Calculated properties

Q: What does r2SCAN meta-GGA give for an O atom (bonded to 2 In and 1 Ga; 3.71 Å from the defect) at interstitial H (charge +1; as a hydroxyl; nearest metals Zn at 2.4 Å, In at 2.7 Å, Zn at 2.9 Å, Ga at 3.0 Å and Zn at 3.0 Å) in non-crystalline InGaZnO4 formed by cooling at 3 kelvin per picosecond (remark: such values missed their lab check; a learned potential made the glass; includes a lasting rearrangement of the glass)?
A: The ¹⁷O QCC (C_Q) is 5.01 MHz and the EFG asymmetry parameter η is 0.17.